DFT results

With r2SCAN, we obtain for triclinic ReO(PO$_{4}$) [P$\bar{1}$] a modulus of rigidity (G) of 40 GPa and an elastic modulus (E) of 103 GPa.
Calculations on tetragonal intermetallic Cr$_{8}$NiZn [P4mm] with PBE yield a modulus of rigidity (G) of 102 GPa and an elastic modulus (E) of 251 GPa.
Calculations on cubic intermetallic ScBe$_{2}$ [Fd$\bar{3}$m] with PBE yield a modulus of rigidity (G) of 68 GPa and an elastic modulus (E) of 164 GPa.
Calculations on cubic FeSeS [P2$_{1}$3] with r2SCAN yield a modulus of rigidity (G) of 123 GPa and an elastic modulus (E) of 285 GPa.
Calculations on tetragonal lithium silver iron oxide (Li$_{2}$AgFeO$_{4}$) [I$\bar{4}$m2] with r²SCAN+U yield a modulus of rigidity (G) of 75 GPa and an elastic modulus (E) of 187 GPa.
With r2SCAN, we obtain for NbPdSi [Pnma] a modulus of rigidity (G) of 90 GPa and an elastic modulus (E) of 235 GPa.
With PBE, we obtain for hexagonal chromium manganese boride (CrMnB$_{4}$) [P$\bar{6}$m2] a modulus of rigidity (G) of 211.4 GPa and an elastic modulus (E) of 504 GPa.
With r2SCAN, we obtain for L12 Ni$_{3}$Ga a modulus of rigidity (G) of 91 GPa and an elastic modulus (E) of 237 GPa.